Calculated properties

Sc₅TiIn₆ (Immm, no. 71); vdW-DF (remark: doubtful: it includes the strain energy of another functional's geometry); formation enthalpy -0.3 eV/atom
TiV₃In₂C₂ (P3m1, no. 156), neutral In antisite on the Ti site (In_Ti), 32-atom simulation cell; DFT-PBEsol; average DOS within approximately ±0.4 eV of the Fermi level 0.613 states/eV per atom
Bi₂Sb₄S₂Te₇ (P3m1, no. 156), neutral Bi vacancy (V_Bi) (next to 6 Te), 45-atom simulation cell, with respect to the elemental phases; r2SCAN+rVV10+SOC (remark: doubtful: it includes the strain energy of another functional's geometry); E_form 1.7 eV
Ti₃AlO (Cmcm, no. 63); HISS; average DOS within approximately ±0.4 eV of the Fermi level 0.401 states/eV per atom
NiZnAl₄ (110) (I4₁/amd, no. 141), slab thickness = 4.1 Å; BEEF-vdW; average DOS within approximately ±0.2 eV of the Fermi level 0.567 states/eV per atom
TaRh₂ (001) (Pnma, no. 62), slab thickness = 12.3 Å; DFT-r2SCAN; average DOS within approximately ±0.2 eV of the Fermi level 0.524 states/eV per atom
Sc₅BiTe₄ (C2/m, no. 12), P replacing Te (P_Te) (site 1 of 2), 1-in-12 replacement; DFT-r2SCAN; average DOS within approximately ±0.4 eV of the Fermi level 0.605 states/eV per atom
Sc₅Ru₄Ga (P4/mmm, no. 123), Cd replacing Ga (Cd_Ga), 1-in-4 replacement; DFT-r2SCAN (remark: doubtful); ΔE_sub 0.7 eV
Ni₈N (Fm3̄m, no. 225), Co replacing Ni (Co_Ni) (13-fold site), 1-in-32 replacement; DFT-r2SCAN; ΔE_sub 0.0 eV
Mn₂Ni₃Ge (R3̄m, no. 166); DFT-r2SCAN; average DOS within approximately ±0.4 eV of the Fermi level 0.517 states/eV per atom; spin polarization ratio near the Fermi energy -17.98 %; maximum site-projected spin moment 4.027 μB
HfCo₄As₂ (100) (P4₂/mnm, no. 136), slab thickness = 7.0 Å; HISS; calculated band gap 0.0 eV
Ca2CuFeO3Se (P4/nmm), (100) surface, 7.6 Å film; DFT-PBEsol; avg. NN distance r_NN 2.107 Å; z_max − z_min of the slab's atomic positions 6.477 Å; shortest interatomic distance d_min 1.843 Å